MgAu5Zn4 [P4/mmm] by DFT-r2SCAN => density of states at the Fermi level 0.23 per eV per atom
CsRb2VSe4 [I-42m] by r2SCAN+rVV10 => cell volume per atom 35 Å³ per atom
Co6Si2B [P-62m] by DFT-r2SCAN => shear elastic modulus 100 GPa, E 262 GPa, Poisson coefficient 0.31, theoretical density 7.73 g/cm3, bulk modulus 228 GPa, A^U 0.72
CsNiPdF5 [Imma] by r2SCAN+U => Néel temperature 19 K, mean-field ordering temperature 33 K, Weiss constant θ -18 K, bandwidth of spin-wave excitations 11 meV, maximum magnon velocity 4.4 km s⁻¹, min. magnon speed 1.7 km s⁻¹
Sn2PSe [R-3m] by DFT-r2SCAN => Vzz at the Sn nucleus 1.71 ×10²¹ V/m², quadrupole asymmetry parameter for tin 0.00, Vzz at the P nucleus -0.16 ×10²¹ V/m², quadrupole asymmetry parameter for phosphorus 0.00, Vzz at the Se nucleus 4.24 ×10²¹ V/m², quadrupole asymmetry parameter for selenium 0.00
Ba2Co4O7Cl [P-1] by r2SCAN+U => formation enthalpy -1.8 eV per atom
La2Y3Pd2 [C2/m] by DFT-r2SCAN => bulk elastic modulus 48 GPa
HfAg2Zn [Fm-3m] by DFT-r2SCAN => stiffness coefficient c11 133 GPa, stiffness coefficient c12 125 GPa, stiffness coefficient c44 64.1 GPa
RbGeBr2F [P21/m] by r2SCAN+rVV10 => cell volume per atom 33 Å³ per atom
SbNS2F6 [C2/m], 121Sb Mössbauer spectrum by r2SCAN+rVV10 => isomer shift (IS) at the Sb site relative to InSb 9.91 mm/s, signed quadrupole coupling constant (QCC) of Sb 0.45 mm/s, Vzz at the Sb nucleus -1.03 ×10²¹ V/m², quadrupole asymmetry parameter for antimony 0.53
LiFeSiO4 [Pc] by r2SCAN+U => stiffness coefficient c46 -0.4 GPa
LaMn2CmO6 [Pmc21] by r2SCAN+U => effective mass of electrons 1.00 m₀
CsMgTiI6 [C2] by DFT-HSE06 => largest magnitude of the magnetisation integrated over one Ti-centred atomic sphere 0.93 Bohr magnetons
Cs3Ac2NpTe6 [C2/m] by r2SCAN+rVV10 => cell volume per atom 44 Å³ per atom
CaSiF6 [Fm-3m] by r2SCAN with spin–orbit coupling => spin-orbit split-off energy 0.034 eV, valence-band spin splitting 0.00 meV, valence-band spin-splitting constant 0.00 eV Å, conduction band spin-splitting energy 0.00 meV, coefficient α of the linear-in-k spin splitting in the conduction band 0.00 eV Å
TlZnCrCl6 [P312] by r2SCAN+U+rVV10 => magnitude of e²qQ/h at the Cl site 21.5 MHz, Cl NQR frequency ν_NQR (highest line) 11.7 MHz
NaY2TaO6 [R3] by DFT-r2SCAN => cell volume per atom 14 Å³ per atom
K2TeAt4 [I4/mmm] by r2SCAN+rVV10 => Vzz at the At nucleus 112 ×10²¹ V/m², quadrupole asymmetry parameter for astatine 0.20
FeIrO4 [I41md] by r2SCAN+U => net magnetization 0.0 μB/atom
Sr3ZnRu2O9 [P-3m1] by DFT-r2SCAN => B/G 2.09, longitudinal wave velocity 6.59 km s⁻¹, transverse sound velocity 3.56 km s⁻¹, mean sound velocity vm 3.97 km s⁻¹, Debye temperature 513 K, minimum lattice contribution to the thermal conductivity 1.4 W/mK
La2AgAu3Sn4 [P-4m2] by DFT-r2SCAN => cell volume per atom 24 Å³ per atom
CaYPd4Sn2 [P-6m2] by DFT-r2SCAN => Vzz at the Sn nucleus 18.2 ×10²¹ V/m², quadrupole asymmetry parameter for tin 0.00
SrMnTa2N4 [Cmcm] by DFT-r2SCAN => D(EF) with spin-orbit interaction 0.06 per eV per atom
Cr3IrN [Pm-3m] by DFT-r2SCAN (remark: metallic, and in good metals electrons carry most of the heat) => B/G 1.38, longitudinal wave velocity 6.10 km s⁻¹, transverse sound velocity 3.70 km s⁻¹, mean sound velocity vm 4.09 km s⁻¹, Debye temperature 536 K, minimum lattice contribution to the thermal conductivity 1.5 W/mK
TlDyP2Se6 [P21] by r2SCAN+rVV10 => hole effective mass along a 0.61 m₀, b-axis hole mass mh,b 1.4 m₀, hole mass parallel to the c-axis 2.3 m₀
Ta4V9 [R-3m] by DFT-r2SCAN => shear elastic modulus 50.3 GPa, E 139 GPa, Poisson coefficient 0.38, theoretical density 10.1 g/cm3, bulk modulus 196 GPa, A^U 0.05
SrCm2F8 [C2/m] by DFT-r2SCAN => formation enthalpy -4.2 eV per atom
MgNiAu6 [P4/mmm] by DFT-r2SCAN => nickel 3d density of states at the Fermi energy per eV per nickel atom 0.97, gold 5d density of states at the Fermi energy per eV per gold atom 0.086
LaMgBi3 [Pbcm] by r2SCAN+rVV10 => barycentre of the filled part of the Bi 6p band referenced to the Fermi energy -2.63 eV
CsYGeS3 [P21/m] by r2SCAN+rVV10 => n-type DOS effective mass 1.8 m₀, CB effective density of states at 300 K 6.1e+19 per cm³, energy of the next conduction band above the lowest one 0.84 eV, effective mass of holes 0.97 m₀, hole density-of-states effective mass 3.0 m₀, effective valence band density of states (300 K) 1.3e+20 per cm³
EuGa2Al2 [I4/mmm] by DFT-r2SCAN => lightness in the CIE L*a*b* color space 79, a* -2, b* value -4, C* (CIELAB color) 5
K2RuONBr5 [Pnma] by r2SCAN+rVV10 => shear elastic modulus 7.7 GPa, E 20.1 GPa, Poisson coefficient 0.31, theoretical density 3.82 g/cm3, bulk modulus 17.6 GPa, A^U 0.21